DFT results

r2SCAN meta-GGA predicts that an O atom (bonded to 3 Ga; 3.53 Å from the defect) at interstitial H (charge -1; as a hydroxyl; nearest metals Zn at 2.4 Å, Ga at 2.5 Å, In at 2.6 Å, In at 2.7 Å and Zn at 3.0 Å) in amorphous phase of InGaZnO₄ (3 K/ps quench) (remark: such values missed their lab check; a learned potential made the glass; it may ionize in a larger cell; metals trap two of the electrons, and in HSE06 such forms are almost never as stable as charge +1; includes a lasting rearrangement of the glass) has a NQCC C_Q for ¹⁷O of 4.40 MHz and an EFG asymmetry parameter η of 0.59.